Computed values

compound	system	functional	remark	result
the aqueous equilibrium [Ru(C5H7O2)(H2O)4]⁺ ⇌ [Ru(C5H7O2)(OH)(H2O)3] + H⁺	ligand, in any protonation state: acetylacetonate	ωB97M-V/SMD//B3LYP-D4 with no outer waters and a literature proton hydration energy	this method missed its lab check; the method's mean absolute error on like measurements is 4.1 log units; a structure keeps a stray imaginary mode	acid dissociation exponent at 25 °C 11.2; standard Gibbs free energy of reaction at 25 °C 63.7 kJ/mol
reaction [Ag(CH2N5)(H2O)](aq) ⇌ [Ag(CH2N5)(OH)]⁻(aq) + H⁺(aq)	ligand, in any protonation state: 5-aminotetrazolate	r²SCAN-D4/SMD//B3LYP-D4 with no outer waters and a literature proton hydration energy	the same calculation in ωB97M-V/SMD missed its lab check; the method's mean absolute error on like measurements is 4.0 log units	acid dissociation exponent at 25 °C 9.4
reaction [WO(H2PO4)2(OH)2(H2O)](aq) ⇌ [WO2(H2PO4)2(OH)(H2O)]⁻(aq) + H⁺(aq)	ligand, in any protonation state: phosphate	r²SCAN-D4/SMD//B3LYP-D4 with no outer waters and a literature proton hydration energy	the same calculation in ωB97M-V/SMD missed its lab check; the method's mean absolute error on like measurements is 4.0 log units	acid dissociation exponent at 25 °C -4.3
the aqueous equilibrium [Co(C2H3N3)2(H2O)4]²⁺ ⇌ [Co(C2H2N3)(C2H3N3)(H2O)4]⁺ + H⁺	ligand, in any protonation state: 1,2,4-triazole	ωB97M-V/SMD//B3LYP-D4 with 12 explicit outer waters	this method missed its lab check; the method's mean absolute error on like measurements is 1.6 log units	acid dissociation exponent at 25 °C 8.4; standard Gibbs free energy of reaction at 25 °C 48.0 kJ/mol
the aqueous equilibrium [Zn(C10H12N2O8)]²⁻ + H2O ⇌ [Zn(C10H12N2O8)(OH)]³⁻ + H⁺	ligand, in any protonation state: ethylenediaminetetraacetate	ωB97M-V/C-PCM//B3LYP-D4 with no outer waters and a literature proton hydration energy	the same calculation in ωB97M-V/SMD missed its lab check	acid dissociation exponent at 25 °C 22.8
the aqueous equilibrium [Au(C6H5N3)(H2O)]⁺ ⇌ [Au(C6H4N3)(H2O)] + H⁺	ligand, in any protonation state: benzotriazole	PBE0-D3(BJ)/SMD//B3LYP-D4 with 12 explicit outer waters	the same calculation in ωB97M-V/SMD missed its lab check; the method's mean absolute error on like measurements is 2.2 log units	acid dissociation exponent at 25 °C 2.8
the aqueous equilibrium [Hg(C3H4N2)(H2O)5]²⁺ ⇌ [Hg(C3H4N2)(OH)(H2O)2]⁺ + 2 H2O + H⁺	ligand, in any protonation state: pyrazole	ωB97M-V/SMD//B3LYP-D4 with 12 explicit outer waters	this method missed its lab check; the method's mean absolute error on like measurements is 1.6 log units; a structure keeps a stray imaginary mode	acid dissociation exponent at 25 °C 4.5; standard Gibbs free energy of reaction at 25 °C 25.6 kJ/mol
the aqueous equilibrium [Ba(OH)(H2O)7]⁺ ⇌ [Ba(OH)2(H2O)6] + H⁺	-	LC-ωPBE-D3(BJ)/SMD//B3LYP-D4 with no outer waters and a literature proton hydration energy	the same calculation in ωB97M-V/SMD missed its lab check; the method's mean absolute error on like measurements is 4.1 log units	acid dissociation exponent at 25 °C 18.6
reaction [Pb(C2O4)(H2O)2](aq) ⇌ [Pb(C2O4)(OH)(H2O)]⁻(aq) + H⁺(aq)	ligand, in any protonation state: oxalate	ωB97M-V/SMD//B3LYP-D4 with no outer waters and a literature proton hydration energy	this method missed its lab check; the method's mean absolute error on like measurements is 4.1 log units	acid dissociation exponent at 25 °C 9.2; standard Gibbs free energy of reaction at 25 °C 52.6 kJ/mol
loss of H⁺ from [Au(NH2OH)(H2O)]⁺ to give [Au(NH2OH)(OH)] in water	ligand, in any protonation state: hydroxylamine	LC-ωPBE-D3(BJ)/SMD//B3LYP-D4 with no outer waters and a literature proton hydration energy	the same calculation in ωB97M-V/SMD missed its lab check; the method's mean absolute error on like measurements is 4.1 log units	acid dissociation exponent at 25 °C 4.8
the aqueous equilibrium [Ga(C3H4N2)2(H2O)4]³⁺ ⇌ [Ga(C3H4N2)2(OH)(H2O)3]²⁺ + H⁺	ligand, in any protonation state: imidazole	ωB97M-V/SMD//B3LYP-D4 with 12 explicit outer waters	this method missed its lab check; the method's mean absolute error on like measurements is 1.6 log units	acid dissociation exponent at 25 °C 3.0; standard Gibbs free energy of reaction at 25 °C 17.3 kJ/mol
deprotonation of [Ni(NH2OH)(H2O)5]²⁺ in water to give [Ni(NH2OH)(OH)(H2O)4]⁺ and H⁺	ligand, in any protonation state: hydroxylamine	LC-ωPBE-D3(BJ)/SMD//B3LYP-D4 with no outer waters and a literature proton hydration energy	the same calculation in ωB97M-V/SMD missed its lab check; the method's mean absolute error on like measurements is 4.1 log units	acid dissociation exponent at 25 °C 7.5
aqueous equilibrium [Ba(C2H5O7P2)(H2O)6]⁻ ⇌ [Ba(C2H4O7P2)(H2O)4]²⁻ + 2 H2O + H⁺	ligand, in any protonation state: 1-hydroxyethane-1,1-diphosphonate	ωB97M-V/SMD//B3LYP-D4 with no outer waters and a literature proton hydration energy	this method missed its lab check; the method's mean absolute error on like measurements is 4.1 log units	acid dissociation exponent at 25 °C 11.2; standard Gibbs free energy of reaction at 25 °C 63.9 kJ/mol
deprotonation of [Sn(C6H5N3)(H2O)3]²⁺ in water to give [Sn(C6H5N3)(OH)(H2O)2]⁺ and H⁺	ligand, in any protonation state: benzotriazole	r²SCAN-D4/SMD//B3LYP-D4 with no outer waters and a literature proton hydration energy	the same calculation in ωB97M-V/SMD missed its lab check; the method's mean absolute error on like measurements is 4.0 log units	acid dissociation exponent at 25 °C 0.5
the aqueous equilibrium [Ta(HPO4)(OH)4(H2O)]⁻ ⇌ [TaO(HPO4)(OH)3(H2O)]²⁻ + H⁺	ligand, in any protonation state: phosphate	r²SCAN-D4/SMD//B3LYP-D4 with no outer waters and a literature proton hydration energy	the same calculation in ωB97M-V/SMD missed its lab check; the method's mean absolute error on like measurements is 4.0 log units	acid dissociation exponent at 25 °C 7.0
uptake of one H2O molecule by [As(C2O4)(OH)](aq) yielding [As(C2O4)(OH)2]⁻(aq) plus H⁺(aq)	ligand, in any protonation state: oxalate	ωB97M-V/SMD//B3LYP-D4 with no outer waters and a literature proton hydration energy	this method missed its lab check; the method's mean absolute error on like measurements is 4.1 log units	acid dissociation exponent at 25 °C 1.6; standard Gibbs free energy of reaction at 25 °C 9.4 kJ/mol